Calculated properties

formula  case  theory  remark  work function Φ of the adsorbate/substrate system [eV]
p(2×1)-O/Mo(110) (0.5 ML, threefold hollow)  intact adsorbed WF6, coverage 0.89 per nm²  r2SCAN on r2SCAN+rVV10 geometries  -  5.78
0.25 ML O(hcp)/Ru(0001)-(2×2)  intact adsorbed acetic acid, coverage 0.99 per nm²  r2SCAN on r2SCAN+rVV10 geometries  -  4.34
bare NiAl(110)  intact adsorbed SiH3Cl, coverage 1.08 per nm²  r2SCAN on r2SCAN+rVV10 geometries  partly dissociated, with a bond stretched by over 18%; at best metastable, as a reacted form is lower  4.81
Ir(111)-(2×2)-O (θ = 1/4, fcc sites)  reacted CF (split into CO (with O from the slab, on Ir) and F (on Ir)), coverage 0.98 per nm²  r2SCAN on r2SCAN+rVV10 geometries  other products may be lower  6.16
bare CoSi2(111) slab whose topmost trilayer is Si–Co–Si  intact adsorbed Pt(MeCp)Me3, coverage 0.91 per nm²  r2SCAN on r2SCAN+rVV10 geometries  -  3.87
bare TiN (100) substrate  intact adsorbed benzaldehyde, coverage 0.86 per nm²  r2SCAN on r2SCAN+rVV10 geometries  -  3.31
bare RuAl(110)  intact adsorbed OH, coverage 1.00 per nm²  r2SCAN on r2SCAN+rVV10 geometries  -  4.36
bare W(110)  reacted Pt(MeCp)Me3 (split into C8H13Pt (on W) and CH3 (on W)), coverage 0.88 per nm²  r2SCAN on r2SCAN+rVV10 geometries  other products may be lower  3.79
pristine Rh(111)  reacted WCl6 (split into Cl5W (on Rh) and Cl (on Rh)), coverage 1.01 per nm²  r2SCAN on r2SCAN+rVV10 geometries  other products may be lower  5.58
pristine Cu(111)  adsorbed product of the step MoO2Cl* → MoO2* + Cl* (earlier: MoO2Cl2 dissociates at its bond to Cl), coverage 1.14 per nm²  r2SCAN on r2SCAN+rVV10 geometries  the product may have lower forms  5.79
pristine C54 TiSi2(001)  reacted trisilylamine (split into H8NSi3 (on Si and Ti) and H (on Si and Ti)), coverage 0.64 per nm²  r2SCAN on r2SCAN+rVV10 geometries  the thin slab distorts; the surface is metastable, as it has a lower form; other products may be lower  3.95